Computed values

Formula, Symmetry, Case, Theory, Result
cobalt ditelluride, -, "two-dimensional structure, parallel-stacked bilayer, Te on top of Co", DFT-LDA, DOS within ~0.2 eV of EF 0.599 states/eV per atom
Al2 Br1 P1, #31, -, PBE+D3, harmonic average of the effective mass of holes over crystal directions 1.367 mₑ
Bi2 Se1 Te2, -, "two-dimensional structure, parallel-stacked bilayer, Te on top of Se", HSE06 hybrid DFT, "theoretical direct gap Eg,dir 0.875 eV"
tungsten disulfide, -, "two-dimensional structure, two monolayers stacked with a 180° twist, sulfur above sulfur", PBE+D3(BJ), VBM depth below vacuum 5.47 eV
indium monotelluride, -, "two-dimensional structure, bilayer, 0° twist, Te at the hollow site", DFT-LDA, "theoretical direct gap Eg,dir 1.084 eV"
NbS2, -, "sheet, two layers, turned 180°, S over Nb", PBE+D3(BJ), E_vac − EF 6.10 eV
cubic cesium tin chloride, -, -, PET-OMat-S (machine-learned potential), enthalpy of formation -1.62 eV per atom
TaAsP, P2/m, 1 + 1 superlattice, PET-OMAD-S (machine-learned potential), GH 91.19 GPa; isotropic Young's modulus in the Voigt–Reuss–Hill (VRH) scheme 226.8 GPa